First-principles data

P substituting for Al at the Σ3 (112)[1-10] symmetric tilt grain boundary in CsCl-type NiAl, substituting for Al 3.6 Å from the boundary plane, one solute atom per 0.80 nm² / r2SCAN meta-GGA (remark: not checked against measurements) / segregation energy from a substitutional site in bulk NiAl (negative if bound) -0.05 eV